{"compound": "Tl₂ScPaSe₄", "space_group": "P2/m, monoclinic", "method": "r2SCAN+rVV10", "density of states at the Fermi level with spin-orbit coupling [per eV per atom]": 0.53}
{"compound": "Y₄AgIn₃", "space_group": "P4/mmm, tetragonal", "method": "r2SCAN meta-GGA", "shear elastic modulus [GPa]": 31.3, "Young's modulus [GPa]": 80.9, "Poisson ratio": 0.29, "ρ [g/cm³]": 6.48, "bulk modulus [GPa]": 64.5, "universal elastic anisotropy index": 1.2}
{"compound": "La₃AuZn₂", "space_group": "P4/mmm, tetragonal", "method": "r2SCAN meta-GGA", "L* (CIELAB colour)": 83, "a*": -4, "CIELAB b*": 2, "C*_ab": 5}
{"compound": "KP₅", "space_group": "Pmc2₁, orthorhombic", "method": "r2SCAN with spin–orbit coupling", "r²SCAN energy gap with spin-orbit interaction [eV]": 1.47}
{"compound": "C₄H₈N₂OS", "space_group": "P2₁/c, monoclinic", "method": "r2SCAN+rVV10", "bulk modulus K [GPa]": 14}
{"compound": "Cu₁₈Ga", "space_group": "R3̄, rhombohedral", "method": "r2SCAN meta-GGA", "unscreened plasma energy of the conduction electrons [eV]": 7.64, "lowest principal unscreened plasma frequency [eV]": 7.36, "lowest plasmon energy [eV]": 10.49, "plasmonic quality factor −ε_1/ε_2 at 633 nm": 1.5, "solar absorptance α_s (opaque) [%]": 19, "luminous transmittance of a 10 nm thick film [%]": 41}
{"compound": "FrNp3O9", "space_group": "P2/m", "method": "r2SCAN meta-GGA", "atomic volume [Å^3/atom]": 17.9}
{"compound": "MoNi₁₂Ga₃", "space_group": "P4/mmm, tetragonal", "method": "r2SCAN meta-GGA", "volume magnetization μ_0M [T]": 0.080, "spin polarization of the density of states at the Fermi level [%]": -48}
{"compound": "Y2Rh3Au", "space_group": "R-3m", "method": "r2SCAN meta-GGA", "Drude plasma energy ħΩ_p [eV]": 4.00, "rms Fermi velocity ⟨v_F²⟩^(1/2) [×10⁵ m/s]": 3.92, "figure of merit ρ_0λ [×10⁻¹⁶ Ω m²]": 12.9, "lowest free-carrier plasma energy [eV]": 3.85, "Drude plasma energy (maximum over directions) [eV]": 4.28, "ρλ along the most favorable axis [×10⁻¹⁶ Ω m²]": 11.5}
{"compound": "Sr2CuSbP", "space_group": "Cmc21", "method": "r2SCAN+rVV10", "P 3p PDOS per atom integrated over occupied states": 4.7, "phosphorus 3p band centre (filled states only, Fermi level at zero) [eV]": -1.99}
{"compound": "CoCO3", "space_group": "Cmcm", "method": "r2SCAN+U", "average Co Bader charge [e]": 1.49, "average C Bader charge [e]": 2.37, "average O Bader charge [e]": -1.29}
{"compound": "Rb₂WBr₄Cl₂", "space_group": "C2/m, monoclinic", "method": "r2SCAN+U+rVV10", "Rb-site V_zz [×10²¹ V/m²]": 0.74, "asymmetry parameter of the electric field gradient at Rb": 0.77, "magnitude of the Rb quadrupole coupling constant [MHz]": 2.38, "Rb NQR frequency ν_NQR (highest line) [MHz]": 1.30, "W-site V_zz [×10²¹ V/m²]": 25.2, "asymmetry parameter of the electric field gradient at W": 0.71}